Q: What does HSE06 give for W substituting for Ga in gallium arsenide (charge 0, spin 1/2, about D2d symmetry, nucleus: Ga with 4 As at 2.45 to 2.47 Å, 4.02 Å from the atom with the most spin, mean of 4 alike) (remark: the ground state is unsure; the isotropic part lacks core polarization)?
A: The Fermi contact term for ⁶⁹Ga is 132 MHz and the axial hyperfine coupling constant b of ⁶⁹Ga (with A∥ = a + 2b) is 6.25 MHz.

Q: What does PBEsol on HSE06 geometries give for As on Si's site next to Se on Si's site in diamond cubic Si (space group Fd-3m) (charge 0, spin 1/2, about C3v symmetry, nucleus: Si with 4 Si at 2.35 to 2.36 Å, 3.86 Å from the atom with the most spin, mean of 3 alike) (remark: probably depends on the cell's size)?
A: The net spin within the atom's Voronoi cell is 0.009 electrons.

Task: estimate the r2SCAN result for an O atom (bonded to 3 In and 1 Ga at 1.91 to 2.21 Å) in a-InGaZnO (In:Ga:Zn = 2:1:2) (pristine structure from quench run 7) (remark: such values missed their lab check; a learned potential made the glass).
Answer: electric quadrupole coupling constant C_Q of the O-17 nucleus 1.03 MHz and quadrupole asymmetry parameter η 0.72

Q: What does BEEF-vdW on rescaled rev-vdW-DF2 geometries give for inward N diffusion at Mo(100) (most weakly bound atom of a 5.0 atoms/nm² N adlayer (4 per cell), the rest remaining adsorbed, from its most stable subsurface site within 2.15 Å of the surface to its most stable site at a depth of 2.15–4.3 Å) (remark: not checked against measurements)?
A: The E_a (overall, without ZPE) is 1.67 eV.